According to PBEsol, Cs₂AuBi [Cmcm, no. 63] (ε_biax = +1.5% in the (100) plane) has a calculated smallest direct gap of 0.801 eV.
At the r²SCAN level, SbB₃N₄ [Amm2, no. 38] (remark: doubtful) shows an energy of formation of -0.41 eV/atom.
At the r²SCAN level, indium(III) sulfide [R-3c, no. 167] (-0.75% [0001] uniaxial strain) shows a hole mass (harmonic mean over directions) of 0.730 m_e, an energy relative to the unstrained cell of 0.379 meV/atom and a uniaxial stress, positive in tension of -0.675 GPa.
At the PBEsol level, Hf₂Ir₃Ni₃ [Pmmm, no. 47] ((010) plane strained biaxially by +1.5%, remaining dimensions unchanged) shows a density of states within about 0.2 eV of the Fermi level of 0.879 states/eV per atom, an energy relative to the unstrained cell of 10.19 meV/atom and a mean in-plane stress, positive in tension of 7.691 GPa.
According to PET-OMat-S (machine-learned potential), Heusler MnCu₂Sb (remark: without LO-TO splitting) has a top optical phonon of 153 cm-1.
According to TASK, ordered Cd₀.₈Zn₀.₂S₀.₂Te₀.₂Se₀.₆ [C2, no. 5] (+2.4% [010] uniaxial strain) has a calculated smallest direct gap of 1.865 eV.
At the rev-vdW-DF2 level, Ti2V2C3 [R3m] shows a density of states within about 0.2 eV of the Fermi level of 0.507 states/eV per atom.
At the SevenNet-l3i5 (machine-learned potential) level, W₂CoNi₂Si₄ [P3m1, no. 156] (remark: doubtful: it relaxed to a cell whose proportions differ from the given one's by over 8%) shows a volume of 14.0 Å³/atom.
At the SevenNet-0 (machine-learned potential) level, ordered Sr₀.₅Ca₀.₅NbO₃ [Pmn2₁, no. 31] shows a bulk modulus of 160 GPa.
At the rev-vdW-DF2 level, carbon diselenide [Pa-3, no. 205] shows an elastic Debye temperature of 240.5 K.
According to PET-OMat-S (machine-learned potential), BeSiAs₂ [Amm2, no. 38] has a lowest optical phonon at the zone centre (negative if imaginary) of 78.50 cm⁻¹.
According to HSE06, ScHfP2 [R-3m] has a density of states within about 0.2 eV of the Fermi level of 0.288 states/eV per atom and a mean Fermi velocity of 8.230 10⁵ m/s.
At the optB88-vdW level, Mo3S5Se [R3] (remark: doubtful: it includes the strain energy of another functional's geometry) shows an energy of formation of -0.89 eV/atom.
According to PBEsol, CoAgCu₂Al₆ [P3m1, no. 156] has a bulk modulus of 120 GPa.
According to r2SCAN+D3(BJ), C₂₀H₁₇ClN₂O₄ [P1, no. 1] (at a pressure of 2 GPa) (remark: doubtful) has a hole mass (harmonic mean over directions) of 2.719 m_e.
At the r²SCAN level, CeAg₃Bi₂ [P-3m1, no. 164] shows a net moment of 0.17 μB/atom.
At the optPBE-vdW level, MgCd2Sn2Se5 [R-3m] (R-3m order with 20% unlike pairs) shows a calculated band gap of 0.00 eV.
At the r²SCAN level, ordered ScTe₀.₅S₀.₅ [R-3m, no. 166] shows an energy of formation of -1.71 eV/atom.
At the r²SCAN level, famatinite-type In₀.₇₅Ga₀.₂₅As (+1.5% [001] uniaxial strain) shows a volume of 27.1 Å³/atom.
According to MACE-MPA-0 (machine-learned potential), NbAu₂Zn [Fm-3m, no. 225] (remark: without LO-TO splitting) has a top optical phonon of 139 cm-1.
At the CAM-B3LYP level, CdSnZn₂Te₄ [I-4, no. 82] (ε_biax = -0.75% in the (001) plane) shows a calculated band gap of 3.14 eV.
According to HSE06, TiW₅Al₂ [P-4m2, no. 115] has an elastic constant C33 of 472.7 GPa, an elastic constant C44 of 103.5 GPa, a Poisson's ratio (Hill average) of 0.276, a longitudinal speed of sound in a polycrystal of 5.501 km/s, a transverse speed of sound in a polycrystal of 3.061 km/s and an elastic Debye temperature of 408.6 K.
According to PBEsol, Ni₃AgCuIn₃ [Pmm2, no. 25] has a density of states within about 0.2 eV of the Fermi level of 0.548 states/eV per atom.
At the SG4 level, CaLaIr₃Rh [R-3m, no. 166] shows a volume of 18.0 Å³/atom.